Calculated properties

At the PET-OMat-S (machine-learned potential) level, an Ag3Sb(1 0 0) slab (Pmmn, no. 59) (7.2 Å thin film) shows a specific surface energy of 0.5 J m-2.